{"compound": "pristine RuAl(110)", "system": "surface Ru atom (bonded to 6 Al and 4 Ru, and to 2 Cl of the adsorbate; 0.2 Å above the adsorbate-free surface's top heavy atom) beside reacted SnCl4 (split into Cl2Sn (on Ru) and 2 × Cl (on Al and Ru)), at a coverage of 1.00/nm²", "method": "PBEsol ΔSCF on r²SCAN+rVV10 geometries", "remark": "its lab check passed, but had no case like this; other products may be lower", "EB(Ru 3d5/2) − EB(substrate Ru 3d5/2) [eV]": 0.20}